Calculated properties

RPBE//rev-vdW-DF2 predicts that the reaction AlH3(N(CH3)3)* → AlH2(N(CH3)3)* + H* on Ru(0001) precovered with 11.8 F per nm² (slab area 1.02 × 10⁻¹⁴ cm² per cell) (remark: the saddle has no imaginary mode on a rigid slab; the saddle is mainly another motion than the bond's breaking; the clean surface's value is doubtful) has a TS energy shift, covered minus clean surface, gas-referenced of -0.17 eV.
optB88-vdW//rev-vdW-DF2 gives the reaction Si2H6* → SiH3SiH2* + H* on Si-terminated IrSi(011) (axes b < a < c) precovered with 4.4 PF3 per nm² (slab area 1.57 × 10⁻¹⁴ cm² per cell) (remark: the same calculation in rev-vdW-DF2 missed its lab check on clean surfaces' barriers; the saddle has no imaginary mode on a rigid slab; it binds differently on the clean surface) a TS energy shift, covered minus clean surface, gas-referenced of -0.06 eV.
RPBE//rev-vdW-DF2 predicts that CCHCH2CCCHCHC* dissociation into CCH2CHC* and CCHCHC* on O-precovered Rh(211) (5.6 O/nm²) (slab area 1.07 × 10⁻¹⁴ cm² per cell) (remark: the barrier may be too high, as the path starts above the reactants' lowest state; the saddle has no imaginary mode on a rigid slab; the surface itself rearranges; the layer rearranges into a higher form than its reference, and a lower one may exist; the search may have missed a lower arrangement of the layer) has a TS energy shift, covered minus clean surface, gas-referenced of 1.35 eV.
rev-vdW-DF2 predicts that the reaction Ir(MeCp)(cod)* + O* → Ir(cyclo[C(CH2)CHCHCHCH])(cod)* + OH* on Ir(211) precovered with 7.7 O per nm² (1.82 nm² cell, cod: 1,5-cyclooctadiene) (remark: this method missed its lab check on clean surfaces' barriers; it binds differently on the clean surface; the clean surface's cell may differ in width) has a TS energy shift, covered minus clean surface, gas-referenced of 3.00 eV.
rev-vdW-DF2 gives loss of CH3 from adsorbed AlH(CH3)2, giving AlH(CH3)* and CH3*, on Al-terminated Al3Ta(110) already carrying 8.6 CH3O per nm² (slab area 1.4 × 10⁻¹⁴ cm² per cell) (remark: this method missed its lab check on clean surfaces' barriers; the layer has a lower arrangement that the search missed; the surface itself rearranges; the layer rearranges into a higher form than its reference, and a lower one may exist; only an estimate, as no saddle converged; it binds differently on the clean surface) a TS energy shift, covered minus clean surface, gas-referenced of 1.75 eV.
rev-vdW-DF2 gives the decomposition of SiH3Cl* to SiH2Cl* + H* over Co/Si-terminated CoSi(100) in the presence of preadsorbed atomic chlorine (8.5 atoms/nm²) (slab area 1.17 × 10⁻¹⁴ cm² per cell) (remark: this method missed its lab check on clean surfaces' barriers; the surface itself rearranges; it binds differently on the clean surface) a TS energy shift, covered minus clean surface, gas-referenced of 1.80 eV.
rev-vdW-DF2 gives the reaction SiHCl3* → SiHCl2* + Cl* on Si-terminated Mo3Si(110) precovered with 3.7 PF3 per nm² (slab area 1.35 × 10⁻¹⁴ cm² per cell) (remark: this method missed its lab check on clean surfaces' barriers; a lower path, on which other bonds change too, may exist; it binds differently on the clean surface; the clean surface's value is doubtful) a TS energy shift, covered minus clean surface, gas-referenced of 0.59 eV.
optB88-vdW//rev-vdW-DF2 gives MoCl5(ads) → MoCl4(ads) + Cl(ads) on Mo(321) at an Al precoverage of 5.4 nm⁻² (slab area 1.11 × 10⁻¹⁴ cm² per cell) (remark: the same calculation in rev-vdW-DF2 missed its lab check on clean surfaces' barriers; the clean surface was searched harder than the layer; the clean surface's value is doubtful) a TS energy shift, covered minus clean surface, gas-referenced of 2.09 eV.
r2SCAN+rVV10//rev-vdW-DF2 gives the reaction Ni(dmap)2* → Ni(CH3N(CH3)CH2C(CH3)O)(dmap)* + H* on Al/Ni-terminated NiAl(110) precovered with 1.2 dmap per nm² (1.64 nm² cell, dmap: 1-dimethylamino-2-propoxide) (remark: the same calculation in rev-vdW-DF2 missed its lab check on clean surfaces' barriers; the layer has a lower arrangement that the search missed; the search may have missed a lower arrangement of the layer; the clean surface was searched harder than the layer) a TS energy shift, covered minus clean surface, gas-referenced of 0.61 eV.
r2SCAN+rVV10//rev-vdW-DF2 gives Cl loss from SiCl4* to give SiCl3* and Cl* on the Si-terminated (112) facet of tetragonal-phase WSi2 already covered by 4.8 Cl adatoms per nm² (slab area 1.24 × 10⁻¹⁴ cm² per cell) (remark: the same calculation in rev-vdW-DF2 missed its lab check on clean surfaces' barriers; the barrier may be too high, as the path starts above the reactants' lowest state; the surface itself rearranges; the layer rearranges into a higher form than its reference, and a lower one may exist; the clean surface's value is doubtful) a TS energy shift, covered minus clean surface, gas-referenced of 1.45 eV.
RPBE//rev-vdW-DF2 gives the reaction Mo((CH3)3CN)2(N(CH3)2)2* → Mo((CH3)3CN)2(N(CH3)2)* + N(CH3)2* on Si-terminated tetragonal MoSi2(112) precovered with 1.8 (CH3)3CN per nm² (slab area 1.65 × 10⁻¹⁴ cm² per cell) (remark: the barrier may be far too high, as the path may not begin at the reactant's lowest pose; the surface itself rearranges; the layer rearranges into a higher form than its reference, and a lower one may exist; the clean surface was searched harder than the layer) a TS energy shift, covered minus clean surface, gas-referenced of 3.49 eV.
r2SCAN+rVV10//rev-vdW-DF2 predicts that the reaction Co(tmeda)Cl2* → Co(CH3N(CH3)CH2CHN(CH3)CH3)Cl2* + H* on Si-terminated CoSi2(111) precovered with 8.1 H per nm² (1.49 nm² cell, tmeda: tetramethylethylenediamine) (remark: the same calculation in rev-vdW-DF2 missed its lab check on clean surfaces' barriers; the layer has a lower arrangement that the search missed; the barrier may be too low, as DFT didn't follow the whole path; the clean surface was searched harder than the layer; the clean surface's value is doubtful) has a TS energy shift, covered minus clean surface, gas-referenced of 0.74 eV.
rev-vdW-DF2 gives Al(C2H5)3* → Al(C2H5)2* + C2H5* on the (001) face of θ-CuAl2, Al-terminated, with 1.1 hfac nm⁻² preadsorbed (1.83 nm² cell, hfac: hexafluoroacetylacetonate) (remark: this method missed its lab check on clean surfaces' barriers; the surface itself rearranges; the clean surface's cell may differ in width) a TS energy shift, covered minus clean surface, gas-referenced of -0.11 eV.